| Compound | Symmetry | Case | Functional | Remark | Result | lab value |
|---|---|---|---|---|---|---|
| rhombohedral CsAg2RhF6 | R-3 | +1.6% [11-20] uniaxial strain | r2SCAN meta-GGA | - | energy relative to the unstrained cell 0.405 meV/atom; uniaxial stress, positive in tension 0.464 GPa | - |
| monoclinic ordered Ba1.5Sr0.5GeSe4 | Pm | - | DFT (PBEsol) | doubtful | mean electron effective mass 0.36 m_e | - |
| tetragonal Sr2PtZnN | P4/mmm | - | HSE06 hybrid DFT | - | formation energy -0.40 eV/atom | - |
| orthorhombic Ag2HgGeS2Se2 | Fmm2 | - | PET-OMAD-S (machine-learned potential) | without LO-TO splitting | highest zone-center phonon frequency 335 cm-1 | - |
| rhombohedral CdAlPSe | R3m | - | DFT (PBEsol) | - | hole mass (harmonic mean over directions) 0.280 m_e; shear modulus (Hill average) 28.46 GPa; Young's modulus (Hill average) 74.95 GPa; elastic constant C11 108.0 GPa; elastic constant C12 45.28 GPa | - |
| hexagonal LiBa2AgSb2 | P-6m2 | - | DFT-LDA | doubtful: the gap is so narrow that the bands may be inverted | hole mass (harmonic mean over directions) 0.100 m_e | - |
| cubic perovskite barium zirconate | - | - | DFT-LDA | - | static dielectric constant 59.1 | static permittivity 43 (perovskite, 298 K) |
| rhombohedral Mg3AlGaSe6 | R3m | +3% [1-100] uniaxial strain, lateral dimensions fixed | r2SCAN+D3(BJ) | - | mean distance to the nearest neighbour 2.522 Å; shortest distance from Al to its first shell of neighbours 2.623 Å; longest distance from Al to its first shell of neighbours 2.759 Å | - |